Ir(EtCp) adsorbed on Al/Ir-terminated IrAl(110) was studied in rev-vdW-DF2, where its smallest bond length between Ir of the adsorbate and Al of the surface equals 2.42 Å, its minimum Ir-Ir bond length between adsorbate and surface equals 2.72 Å, its r_max(C–C), adsorbate-internal bonds equals 1.53 Å and its d_max(Ir-C) within the adsorbate equals 2.28 Å.